First-principles data

harmonic transition-state theory on RPBE//rev-vdW-DF2 predicts that the reaction PF* → F* + P* on Ru(0001) has a lg(k_fwd/s⁻¹) at 200 °C of 2.9, a lg(k_fwd/s⁻¹) at 300 °C of 4.7, a lg(k_fwd/s⁻¹) at 400 °C of 5.9 and a log₁₀(k_−1/s⁻¹), reverse step, per site with θ = 1 for each reacting adsorbate, T = 300 °C of 6.3.
harmonic transition-state theory on optB88-vdW//rev-vdW-DF2 gives H loss from cyclo[CCHCHCHCH]* to the surface, giving cyclo[CCCHCHCH]* + H*, on Mo(110) (remark: the same calculation in rev-vdW-DF2 missed its lab check on barriers) a lg(k_fwd/s⁻¹) at 200 °C of 7.9, a lg(k_fwd/s⁻¹) at 300 °C of 8.8, a lg(k_fwd/s⁻¹) at 400 °C of 9.5 and a log₁₀(k_−1/s⁻¹), reverse step, per site with θ = 1 for each reacting adsorbate, T = 300 °C of 3.7.
harmonic transition-state theory on rev-vdW-DF2 gives the reaction Rh(acac)(CO)2* → Rh(CH3C(O)CHC(CH2)O)(CO)2* + H* on Rh(111) precovered with 3.8 NH per nm² (1.57 nm² cell, acac: acetylacetonate) (remark: this method missed its lab check on clean surfaces' barriers; may be too fast, as any rise to the separated fragments isn't counted) a lg(k_fwd/s⁻¹) at 200 °C of 9.8, a lg(k_fwd/s⁻¹) at 300 °C of 10.2, a lg(k_fwd/s⁻¹) at 400 °C of 10.6 and a log10 γ (reaction probability per gas-phase collision with the surface, no blocking by the layer, 300 °C) of 0.0.
harmonic transition-state theory on optB88-vdW//rev-vdW-DF2 predicts that the reaction Ir(CO)3* + AlH3Cl* → IrH(CO)3* + AlH2Cl* on Ir(111) (remark: the same calculation in rev-vdW-DF2 missed its lab check on barriers; a bond is so stretched that an adsorbate may be little more than its pieces; an earlier saddle may be higher) has a common logarithm of the rate constant of the forward reaction in s⁻¹ per site, at 200 °C and unit coverages of 9.6, a common logarithm of the rate constant of the forward reaction in s⁻¹ per site, at 300 °C and unit coverages of 10.2, a common logarithm of the rate constant of the forward reaction in s⁻¹ per site, at 400 °C and unit coverages of 10.6 and a log₁₀(k_−1/s⁻¹), reverse step, per site with θ = 1 for each reacting adsorbate, T = 300 °C of 11.9.